DFT results

ordered CdTe0.875S0.125 [No. 216], temperature: 300
functional: Boltzmann equation in the hybrid HSE06
mean lattice thermal conductivity at 300 K by the Boltzmann equation in HSE06: 4.48 W/(m K)
lattice thermal conductivity in its worst direction at 300 K by the Boltzmann equation in HSE06: 4.48 W/(m K)
ratio of the best direction's lattice thermal conductivity to the worst's at 300 K by the Boltzmann equation in HSE06: 1.00
mean width of the phonons, as a share of their frequency, at 300 K by the Boltzmann equation in HSE06: 2.10 %